Th₂TiO₆ [P2₁2₁2₁, No. 19]; r2SCAN+U; bulk modulus: 158 GPa
ordered Sr₀.₂Ca₀.₈O [C2/m, No. 12]; r2SCAN; energy of a vacancy of O in a face: 6.20 eV
Sc₃N₂ [C2/m, No. 12], (1 0 0) surface; r2SCAN; work function: 2.6 eV
L12 Cu₃Au [Pm3̄m, No. 221]; r2SCAN; theoretical band gap: 0.0 eV; vs experiment: band gap = 0 eV (a metal, no gap)
YPS4 [P-1]; rev-vdW-DF2; energy of formation: -1.1 eV/atom
Ba(AsF₆)(BF₄) [Pnma, No. 62]; r2SCAN; energy of formation: -3.1 eV/atom
AgCuHgSnTe4 [I-4], interstitial I; the study of a defect (r2SCAN, against HSE06's band edges); defect's formation energy in mid-gap, under the growth that favours it: 2.20 eV; interstitial's formation energy in mid-gap, from its element: 1.14 eV
Fe₅Ga₃ [Cmmm, No. 65], (1 1 0) surface; r2SCAN; work function: 4.5 eV